DFT results

Q: What does HSE06 give for B11 TiCu (biaxially strained by +2.4% in the (100) plane, cell otherwise fixed) (remark: without LO-TO splitting)?
A: The highest-frequency Γ mode without LO–TO splitting is 300 1/cm.

Task: estimate the PBEsol result for BaSrCu3O5 in Amm2 (under biaxial strain of -1% in the (001) plane) (remark: without LO-TO splitting).
Answer: highest-frequency Γ mode without LO–TO splitting 586 1/cm